Computed values

According to r²SCAN+D3(BJ), monoclinic Al15 Hf5 La3 O37 in Cc, no. 9 (remark: doubtful: the cell isn't fully relaxed) has an E$_f$ of -3.38 eV/atom. At the GGA-PBEsol level, Sc4SiSe3 in Cmmm shows an E$_f$ of -1.50 eV/atom. According to GGA-PBEsol, orthorhombic Cd3 Cu2 Sn1 in Cmmm, no. 65 has an E$_f$ of 0.15 eV/atom. At the SevenNet-0 (machine-learned potential) level, monoclinic B1 In5 N5 Sb1 in Cm, no. 8 (remark: doubtful: the cells may differ in a second way, such as a distortion that only some of them made, so their differences needn't come from the stated change) shows an E$_f$ of 0.13 eV/atom. At the r²SCAN level, tetragonal Li4 Lu1 in I4/m, no. 87 shows an E$_f$ of 0.12 eV/atom. According to SevenNet-l3i5 (machine-learned potential), tetragonal Cd1 Hg2 Te4 Zn1 in I$\bar{4}$, no. 82 has an E$_f$ of -0.32 eV/atom. According to GGA-PBEsol, MgPb2ZnS4 in I-4 has an E$_f$ of -0.66 eV/atom. At the r²SCAN level, H4PbPCl3 in R3 shows an E$_f$ of -0.64 eV/atom.